Simulation summary

When Sr3(Se2O5)(SeO3)Cl2 in Pnma is calculated with r²SCAN, the nearest neighbours (Se–O) is 1.66 Å, the nearest neighbours (Sr–O) is 2.53 Å and the nearest neighbours (Sr–Cl) is 3.01 Å. When InBi in F-43m is calculated with r²SCAN+rVV10, the nearest neighbours (In–Bi) is 2.91 Å. We ran r²SCAN+rVV10 on C6H4N2S2 in P21/c and found that its nearest neighbours (C–H) is 1.08 Å, its nearest neighbours (C–N) is 1.31 Å, its nearest neighbours (C–C) is 1.38 Å and its nearest neighbours (C–S) is 1.72 Å. We ran r²SCAN on Y3Pd2Ga7 in Cmmm and found that its nearest neighbours (Pd–Ga) is 2.47 Å and its nearest neighbours (Y–Ga) is 2.96 Å. When Ca3Zn3Ga2 in Cmcm is calculated with r²SCAN, the nearest neighbours (Zn–Ga) is 2.55 Å and the nearest neighbours (Ca–Zn) is 3.08 Å. We ran r²SCAN+rVV10 on RaGdAgTe3 in Cmcm and found that its nearest neighbours (Ag–Te) is 2.80 Å, its nearest neighbours (Gd–Te) is 3.10 Å and its nearest neighbours (Ra–Te) is 3.54 Å. When CePm2Sm3N6 in C2/m is calculated with r²SCAN, the nearest neighbours (Ce–N) is 2.48 Å, the nearest neighbours (Sm–N) is 2.52 Å and the nearest neighbours (Pm–N) is 2.53 Å. When CaNiCuP2 in I-4m2 is calculated with r²SCAN, the nearest neighbours (P–P) is 2.28 Å, the nearest neighbours (Cu–P) is 2.32 Å, the nearest neighbours (Ni–P) is 2.32 Å and the nearest neighbours (Ca–P) is 3.00 Å. When Zr2CrPt in P4/mmm is calculated with r²SCAN, the nearest neighbours (Zr–Cr) is 2.82 Å and the nearest neighbours (Zr–Pt) is 2.88 Å. When MgCdO2 in I-42d is calculated with r²SCAN, the nearest neighbours (Mg–O) is 1.97 Å and the nearest neighbours (Cd–O) is 2.20 Å. When CaV2Ir2 in I4/mmm is calculated with r²SCAN, the nearest neighbours (V–Ir) is 2.46 Å and the nearest neighbours (Ca–Ir) is 3.26 Å. When L11 NiCu is calculated with r²SCAN, the nearest neighbours (Cu–Cu) is 2.48 Å and the nearest neighbours (Ni–Ni) is 2.48 Å.